Task: estimate the r2SCAN+rVV10 result for orthorhombic CsPbBr3 (Cmcm).
Answer: enthalpy of formation -1.48 eV per atom